Computed values

crystal; symmetry; case; method; remark; result
HfO2; No. 29; Ti replacing Hf paired with a native O interstitial, charge -1, spin 1/2, about C1 symmetry, nucleus: O with 1 O at 2.02 Å and 3 Hf at 2.06 to 2.35 Å, part of the defect and with the most spin; r2SCAN on HSE06 geometries; "this charge is never the stable one; the electron may be partly the host's own; in a test radical the isotropic part was over 25% off the all-electron value"; "a_iso(¹⁷O) -86.6 MHz; ¹⁷O anisotropic HFCC A_aniso (A∥ = A_iso + 2A_aniso) -84.0 MHz"
ordered Hf0.5Zr0.5O2; No. 7; N replacing O paired with Y replacing Zr, polar orthorhombic phase, Hf and Zr in alternate (001) planes, charge +3, spin 1/2, on the O site with 1 Hf and 2 Zr at a mean 2.11 Å, about C1 symmetry, nucleus: O with 1 N at 1.35 Å, 1 Zr at 2.24 Å, 1 Hf at 2.30 Å and 1 Y at 2.45 Å, 1.35 Å from the atom with the most spin; PBEsol on HSE06 geometries; -; "a_iso(¹⁷O) -9.46 MHz; ¹⁷O anisotropic HFCC A_aniso (A∥ = A_iso + 2A_aniso) -23.8 MHz; quadrupolar coupling constant χ of oxygen-17 -11.2 MHz; net unpaired spin inside the atomic Voronoi polyhedron 0.138 electrons"
baddeleyite (O2Zr); -; Cl replacing O paired with Nb replacing Zr, charge +1, spin 1/2, on the O site with 3 Zr at a mean 2.09 Å, about C1 symmetry, nucleus: O with 1 Nb at 2.10 Å and 3 Zr at 2.17 to 2.27 Å, 2.1 Å from the atom with the most spin; DD-PBE0 on HSE06 geometries; -; "a_iso(¹⁷O) -2.19 MHz; ¹⁷O anisotropic HFCC A_aniso (A∥ = A_iso + 2A_aniso) -3.70 MHz; quadrupolar coupling constant χ of oxygen-17 1.05 MHz; net unpaired spin inside the atomic Voronoi polyhedron 0.025 electrons"
α-Al2O3; -; Ga replacing Al paired with Zn replacing Al, charge 0, spin 1/2, about C1 symmetry, nucleus: O with 3 Al at 1.88 to 2.02 Å, with the most spin; PBEsol on HSE06 geometries; HSE06, which gave the structure, may spread the hole too far; "a_iso(¹⁷O) -20.2 MHz; ¹⁷O anisotropic HFCC A_aniso (A∥ = A_iso + 2A_aniso) -60.3 MHz; quadrupolar coupling constant χ of oxygen-17 -6.01 MHz; net unpaired spin inside the atomic Voronoi polyhedron 0.383 electrons"
β-Ga2O3; C2/m; Pd on Ga's site, charge -1, spin 1, on the Ga site with 6 O at a mean 2.00 Å, about Cs symmetry, nucleus: O with 2 Ga at 1.80 to 1.89 Å and 1 Pd at 2.16 Å, 2.16 Å from the atom with the most spin, mean of 2 alike; DD-PBE0 on HSE06 geometries; -; "a_iso(¹⁷O) -35.9 MHz; ¹⁷O anisotropic HFCC A_aniso (A∥ = A_iso + 2A_aniso) -8.88 MHz; quadrupolar coupling constant χ of oxygen-17 4.44 MHz; net unpaired spin inside the atomic Voronoi polyhedron 0.099 electrons"
rutile (O2Ti); -; Al replacing Ti paired with Mg replacing Ti, charge 0, spin 1/2, about C1 symmetry, nucleus: O with 1 O at 1.33 Å, 1 Al at 2.04 Å and 1 Ti at 2.23 Å, with the most spin; r2SCAN on HSE06 geometries; "a lower, rearranged state exists; in a test radical the isotropic part was over 25% off the all-electron value"; "a_iso(¹⁷O) -61.3 MHz; ¹⁷O anisotropic HFCC A_aniso (A∥ = A_iso + 2A_aniso) -78.7 MHz"
rutile GeO2; -; As replacing Ge paired with F replacing O, charge +1, spin 1/2, about Cs symmetry, nucleus: O with 2 Ge at 1.88 to 1.89 Å and 1 As at 1.93 Å, 1.93 Å from the atom with the most spin, mean of 2 alike; HSE06; this charge is never the stable one; "a_iso(¹⁷O) -116 MHz; ¹⁷O anisotropic HFCC A_aniso (A∥ = A_iso + 2A_aniso) -15.8 MHz; quadrupolar coupling constant χ of oxygen-17 8.22 MHz; η 0.30; net unpaired spin inside the atomic Voronoi polyhedron 0.098 electrons; s contribution to the site's PAW-sphere spin magnetisation 0.013 electrons"
HfSiO4; I41/amd; La on Hf's site next to La on Hf's site, charge -1, spin 1/2, about C2h symmetry, nucleus: O with 1 Si at 1.62 Å and 2 Hf at 2.06 to 2.33 Å, 6.27 Å from the atom with the most spin, mean of 2 alike; r2SCAN on HSE06 geometries; in a test radical the isotropic part was over 25% off the all-electron value; "a_iso(¹⁷O) -4.46 MHz; ¹⁷O anisotropic HFCC A_aniso (A∥ = A_iso + 2A_aniso) -4.58 MHz"
cubic O3Y2; No. 206; Al replacing Y paired with N replacing O, charge +2, spin 1/2, on the Y site with 6 O at a mean 2.28 Å, about C1 symmetry, nucleus: O with 4 Y at 2.24 to 2.34 Å, 3.07 Å from the atom with the most spin; HSE06; -; "a_iso(¹⁷O) -2.63 MHz; ¹⁷O anisotropic HFCC A_aniso (A∥ = A_iso + 2A_aniso) -1.73 MHz; quadrupolar coupling constant χ of oxygen-17 0.72 MHz; η 0.70; net unpaired spin inside the atomic Voronoi polyhedron 0.009 electrons; Np↑ − Np↓ in the atom's PAW sphere 0.007 electrons"
MgO; Fm-3m; Li on Mg's site next to interstitial H, charge -1, spin 1/2, about C3v symmetry, nucleus: O with 1 H at 1.90 Å and 5 Mg at 1.98 to 2.14 Å, 1.9 Å from the atom with the most spin, mean of 3 alike; r2SCAN on HSE06 geometries; "this charge is never the stable one; in a test radical the isotropic part was over 25% off the all-electron value"; "a_iso(¹⁷O) -114 MHz; ¹⁷O anisotropic HFCC A_aniso (A∥ = A_iso + 2A_aniso) -22.1 MHz"